Computed values

With PBEsol, we obtain for In substituting for Ge (4-fold site) in Ge2TeS2 (space group Cc) (1 in 12) a substitution energy of 0.13 eV.
Calculations on a Lu atom occupying an Y lattice site (Lu_Y) in cubic LaYOs4 (space group F-43m) (substitution level 1/4) with HSE06 yield a substitution energy of -0.03 eV.
With r²SCAN, we obtain for a Ni atom occupying a Si lattice site (Ni_Si) in cubic SrSiO3 (strontium metasilicate) (space group Pm-3m) (substitution level 1/8) a substitution energy of 6.22 eV.
Calculations on I substituting for S (site 3 of 6) in HfTaSnS6 (space group P3m1) (1 in 24) with optB88-vdW (remark: doubtful: it includes the strain energy of another functional's geometry) yield a substitution energy of 0.72 eV.